Simulation summary

## CsAg2F6 (R-3)
r2SCAN + SOC results
valence spin splitting: 0.00 meV
valence spin splitting coefficient α: 0.00 eV Å
conduction spin splitting: 0.00 meV
conduction spin splitting coefficient α: 0.00 eV Å

## triclinic C$_{16}$H$_{13}$Cl (P-1)
r2SCAN + SOC results
valence spin splitting: 0.00 meV
valence spin splitting coefficient α: 0.00 eV Å
conduction spin splitting: 0.00 meV
conduction spin splitting coefficient α: 0.00 eV Å

## triclinic C$_{17}$H$_{22}$N$_2$O$_2$ (P1)
r2SCAN + SOC results
valence spin splitting: 0.00 meV
conduction spin splitting: 0.00 meV

## beta-yttrium fluoride
r2SCAN + SOC results
valence spin splitting: 0.00 meV
valence spin splitting coefficient α: 0.00 eV Å
conduction spin splitting: 0.00 meV
conduction spin splitting coefficient α: 0.00 eV Å